Calculations on W2S3Se (P-6m2) (P-6m2 order with 15% unlike pairs) with DFT (LDA) (remark: doubtful: it includes the strain energy of another functional's geometry) yield a ΔE vs. P3m1 order of 2.172 meV/atom.
With DFT-PBE, we obtain for Al₃TiC₃ (P6₃/mmc) ((0001) in-plane biaxial strain of +2%) (remark: doubtful: the average over energy may be far from the value at the Fermi level itself, and can even change the other way) an electronic DOS in a window of about ±0.4 eV centered on the Fermi energy of 0.237 states/eV per atom.
With GFN1-xTB (tight binding), we obtain for ordered Sn₀.₂Ge₀.₁Si₀.₇ (Cm) an average volume per atom of 23.8 Å³ per atom.
With EAM (force field), we obtain for D022 TaAl3 (I4/mmm) (-2% uniaxial strain along [110]) a min. optical phonon freq. at Γ (imag. as negative) of 104.2 cm-1.
With PBE+U, we obtain for GaGdO₃ (R3c) a total magnetic moment per atom of 1.40 μB per atom.
With SevenNet-l3i5+D3(BJ) (machine-learned potential), we obtain for K4SbTaO6 (P3) (-4.5% uniaxial strain along [0001]) (remark: without LO-TO splitting) a highest Γ-point phonon frequency of 786 cm-1.
Calculations on ZrMg₂SiO₆ (R3) with DFT-PBEsol (remark: doubtful) yield a hole effective mass (harmonic mean over directions) of 2.378 m_0.
Calculations on ordered Si₀.₅Ge₀.₅ (R3̄m) (+3% uniaxial deformation along [112̄0]) with DFT-PBE yield an average volume per atom of 22.5 Å³ per atom.
With DFT (LDA), we obtain for ordered VSe₀.₅S₀.₅ (C2/m) an enthalpy of formation of -0.94 eV/atom.
Calculations on ordered SrZr₀.₅Ti₀.₅O₃ (P4/mmm) with r²SCAN+rVV10 yield an average volume per atom of 13.0 Å³ per atom.
Calculations on ordered GaTe₀.₅Se₀.₅ (R3m) with PBE+D3(BJ) yield a density of 5.287 g/cc, a mean nearest-neighbor separation of 2.513 Å, a unit-cell edge length a of 3.938 Å, a unit cell dimension c of 24.27 Å and a mean bond length between the Ga site and its 4 nearest neighbours of 2.548 Å.
With DFT-PBEsol, we obtain for Ga₂BP₃ (P3m1) (at 1.5 gigapascals) a computed direct band gap of 0.945 eV.
With optB88-vdW, we obtain for ordered AlAs₀.₅Sb₀.₅ (R3m) (+1% uniaxial deformation along [112̄0]) an average volume per atom of 27.0 Å³ per atom.
Calculations on tetragonal TiPbO₃ (at 4 gigapascals) with DFT (r2SCAN) yield a computed band-gap energy of 1.99 eV.
With PET-OMat-S+D3(BJ) (machine-learned potential), we obtain for Ti₂LaNaO₆ (P4/mmm) an average volume per atom of 11.7 Å³ per atom.
With PBE+D2, we obtain for rhombohedral Sb₂Se₃ a computed band-gap energy of 0.00 eV. Measurements on Sb2Se3 (orthorhombic, Pnma) find a band gap of 1.2 eV.